Simulation summary

ZrO2(-111) (monoclinic, hydroxylated, bridging OH at 4.5 nm⁻²), N atom (bonded to 2 C and Zr) of intact adsorbed ZrCp(NMe2)3, surface concentration Γ = 0.75 nm⁻² | PBEsol ΔSCF on r2SCAN+rVV10 geometries (remark: its lab check passed, but had no case like this; partly dissociated, with a bond stretched by over 18%; a bond of the surface opens) | N 1s binding energy (referenced to the vacuum level of the adsorbate-free surface, calibrated to one measured line): 402.12 eV